scalar-relativistic PBE0 predicts that an isolated system of one neutral niobium atom and one neutral thallium atom (lowest electronic state found, classical scattering by the repulsive part of the potential, by centre-of-mass energy) (remark: not checked against measurements) has a diffusion cross section at 100 eV of 5.63 Å², a diffusion cross section at 300 eV of 3.58 Å², a diffusion cross section at 1000 eV of 2.06 Å² and a diffusion cross section at 3000 eV of 1.15 Å².